Calculations on Bi(101̄1) [P6₃/mmc, no. 194] (t_film = 7.7 Å) with HSE06 yield a theoretical band gap of 0.0 eV. In experiments on Bi (phase not stated), the band gap is 0.8 eV (monolayer, planar honeycomb bonded to SiC(0001), topologically nontrivial gap).
Calculations on tetragonal PbTiO₃ with PBEsol (remark: doubtful: it relaxed to a cell whose proportions differ from the given one's by over 8%) yield a theoretical band gap of 1.6 eV.